Simulation summary

Calculations on PbAuF8 [C2/m] with DFT (r2SCAN) yield a density of 6.34 g/cm³, an energy above competing phases of 58 meV/atom and a cohesive energy of 2.81 eV/atom.
Calculations on trigonal CuLuSe2 [P3m1, #156] with r2SCAN+D4 yield a density of 7.49 g/cm³ and an energy above competing phases of 19 meV/atom. When CuLuSe2 (trigonal, P-3) is measured, the density is 7.35 g/cm³ (X-ray).
With DFT-PBE, we obtain for orthorhombic La3BaPS4 [Cmc2_1, #36] a density of 4.49 g/cm³, an energy above competing phases of 31 meV/atom and a cohesive energy of 5.40 eV/atom.
With DFT-PBE, we obtain for Ru2HfGe [Fm-3m] a density of 12.27 g/cm³, an energy above competing phases of -59 meV/atom, a cohesive energy of 6.53 eV/atom and a states at Fermi level of 0.03 per eV per atom.
With DFT (r2SCAN), we obtain for hexagonal NiMnAs [P6_3mc, #186] a density of 7.37 g/cm³, an energy above competing phases of 61 meV/atom, a cohesive energy of 3.94 eV/atom and a states at Fermi level of 0.35 per eV per atom.
With DFT (r2SCAN), we obtain for monoclinic K2Cl2O6 [P2_1/m, #11] a density of 2.39 g/cm³, an energy above competing phases of 163 meV/atom and a cohesive energy of 2.88 eV/atom. When K2Cl2O6 (monoclinic, P21/m) is measured, the density is 2.32 g/cm³ (specific gravity).
With r2SCAN+U, we obtain for Li4FeO5 [P-1] a density of 3.27 g/cm³ and an energy above competing phases of 69 meV/atom.
With r2SCAN+rVV10, we obtain for Cs2MnO2 [I4/mmm] a density of 4.44 g/cm³ and a cohesive energy of 3.60 eV/atom.
Calculations on K2NiF4-type CrSr2O4 with DFT (r2SCAN) yield a density of 5.38 g/cm³, an energy above competing phases of -12 meV/atom, a cohesive energy of 5.44 eV/atom and a states at Fermi level of 0.23 per eV per atom.
With DFT-PBE, we obtain for hexagonal Sn4La5 [P6_3/mcm, #193] a density of 6.64 g/cm³, an energy above competing phases of 49 meV/atom, a cohesive energy of 4.50 eV/atom and a states at Fermi level of 0.98 per eV per atom.
Calculations on rhombohedral BiAlO3 [R3c] with vdW-DF3-opt2 yield a density of 8.48 g/cm³ and an energy above competing phases of 20 meV/atom. Measurements on it find a density of 8.201 g/cm³ (perovskite, from unit-cell volume).
With r2SCAN+D4, we obtain for cubic PF3 (trifluorophosphine) [P2_13, #198] a density of 2.03 g/cm³ and an energy above competing phases of 42 meV/atom.